{"formula": "molybdenum mononitride", "sg": "Pnma", "case": "F hopping between interstitial positions", "xc": "PBEsol on rescaled r²SCAN geometries", "remark": "not checked against measurements; the small cell strains the saddle, raising its energy", "diffusion barrier along [010] without ZPE correction [eV]": 1.77, "migration energy E_m along [010] including r2SCAN ZPE [eV]": 1.75}